Computed values

* monoclinic HfO2 (P21/c), C on O's site next to N on O's site, charge 0, spin 1/2, on the O site with 4 Hf at a mean 2.20 Å and the O site with 3 Hf at a mean 2.08 Å, about C1 symmetry, nucleus: O with 3 Hf at 2.02 to 2.14 Å, 2.92 Å from the atom with the most spin: DD-PBE0 on HSE06 geometries (remark: this charge is never the stable one; the sign means little, as η is near 1) CQ(¹⁷O) -0.56 MHz
* α-alumina, Sb substituting for Al (Sb(Al)), charge -1, spin 1/2, about C3 symmetry, nucleus: O with 3 Al at 1.80 to 1.90 Å, 2.61 Å from the atom with the most spin, mean of 3 alike: r2SCAN on HSE06 geometries CQ(¹⁷O) 2.80 MHz, integrated spin magnetization in the atom's Voronoi volume 0.059 electrons
* IGZO (P2/m), N substituting for O (N(O)), Ga and Zn ordered in rows, charge +1, spin 1, on the O site with 2 Ga and 2 Zn at a mean 1.99 Å, about Cs symmetry, nucleus: O with 2 Ga at 1.88 to 1.94 Å and 1 Zn at 2.05 Å, 2.83 Å from the atom with the most spin, mean of 2 alike: r2SCAN on HSE06 geometries (remark: this charge is never the stable one; the sign means little, as η is near 1) CQ(¹⁷O) 3.40 MHz
* alpha-quartz silica (P3_221), Cu-N pair (Cu(i)–N(O)), charge +1, spin 1/2, about C1 symmetry, nucleus: O with 2 Si at 1.61 to 1.63 Å, 2.82 Å from the atom with the most spin: r2SCAN on HSE06 geometries CQ(¹⁷O) -5.21 MHz, integrated spin magnetization in the atom's Voronoi volume 0.006 electrons
* monoclinic zirconia, C substituting for O (C(O)), charge +1, spin 1/2, on the O site with 3 Zr at a mean 2.09 Å, about C1 symmetry, nucleus: O with 4 Zr at 2.16 to 2.29 Å, 2.65 Å from the atom with the most spin: r2SCAN on HSE06 geometries (remark: this charge is never the stable one) CQ(¹⁷O) -1.07 MHz, integrated spin magnetization in the atom's Voronoi volume 0.027 electrons